Simulation summary

Task: estimate the HSE06-D3(BJ)//r²SCAN+rVV10 result for the reaction SiHCl* → SiCl* + H* (decomposition of an adsorbed fragment; the group's H moves to a surface Si atom that is bonded to its site) bridging neighbouring atoms of two dimers in one row (Si and Si) on otherwise uncovered silicon (001) surface with 2×1 periodicity (2.36 nm² simulation cell) (remark: r2SCAN+rVV10 missed its lab check on barriers; a spin crossing wasn't calculated; a state with two lone dangling bonds may have a lower, spin-polarized form; its electronic state is in doubt).
Answer: reverse barrier 0.98 eV

Task: estimate the HISS result for near-interfacial V_O in an amorphous SiO2/InGaZnO4 bilayer, both layers amorphous (3.1 Å into the amorphous InGaZnO4 from interface 2, total charge +2, reaction: H in the O vacancy + H on a nearby anion → the vacancy + H2) (remark: one path at one site in one model; the H2 is bound to the site; the end is hardly a minimum; not checked against measurements).
Answer: reverse barrier 0.02 eV

Task: estimate the rev-vdW-DF2//r²SCAN+rVV10 result for the reaction Ge2H6(g) → GeH3* + GeH3* (dissociative adsorption; GeH3 goes to the Si atom and GeH3 to the Ge atom) at the two atoms of one dimer (bare Si and bare Ge) on otherwise H-covered Si(001)-2×1 (2.36 nm² cell) (remark: r2SCAN+rVV10 missed its lab check on barriers; a lower path may exist; other bonds change too; the product isn't quite the equation's).
Answer: reverse barrier 1.20 eV

Q: What does r²SCAN give for a Si DB backed by three O atoms near the Si0.75Ge0.25(110)/SiO2 interface, Si0.75Ge0.25 strained to Si (4.3 Å into the amorphous SiO2 from interface 2, total charge 0, reaction: Si• + NH3 → Si-NH2 + H) (remark: one path at one site in one model; the bonds that change differ from those named; an end point may not be fully relaxed; the products have a lower arrangement; not checked against measurements)?
A: The reverse barrier is 0.26 eV.

Q: What does HSE06 give for near-interfacial V_O in an amorphous HfO2/Al2O3 bilayer, both layers amorphous (0.9 Å into the amorphous Al2O3 from interface 1, total charge +2, reaction: H in the O vacancy + H on a nearby anion → the vacancy + H2) (remark: one path at one site in one model; not checked against measurements)?
A: The reverse barrier is 2.09 eV.

Q: What does HSE06 give for V_O near an interface of HfO2/SiO2/Si(001) (0.8 Å into the amorphous SiO2 from interface 3, the second interface of SiO2 with HfO2, total charge +1, reaction: H in the O vacancy → the vacancy + H on a nearby anion) (remark: one path at one site in one model; the products have a lower arrangement; not checked against measurements)?
A: The reverse barrier is 0.36 eV and the reaction energy (final less initial state) is 1.57 eV.

Task: estimate the RPBE//r²SCAN+rVV10 result for the etch step (*N)2(*NH)SiF + HCl(g) + NH3(g) → (*N)2SiClF···*NH2 + NH3(g) (HCl adding across the Si-N back bond (to *NH), with NH3 as the proton's relay) on β-Si3N4(0001) slab capped with 6.0 NH2/nm² and 6.0 NH/nm² (lateral cell size: 1.50 nm²) (remark: r2SCAN+rVV10 missed its lab check on barriers; a higher saddle may lie on the way; the saddle covers only a later part of the step; the saddle covers only part of the step).
Answer: reverse barrier (from an intermediate) 2.23 eV

Task: estimate the ωB97M-V//r²SCAN+rVV10 with a CCSD(T) cluster correction result for the reaction Ge2H6(g) → GeH3* + GeH3* (dissociative adsorption; GeH3 goes to the Si atom and GeH3 to the C atom) at the two atoms of one dimer (bare Si and bare C) on otherwise H-terminated Si(001)-(2×1) (2.36 nm² simulation cell) (remark: r2SCAN+rVV10 missed its lab check on barriers; other bonds change too; the product isn't quite the equation's).
Answer: reverse barrier 1.37 eV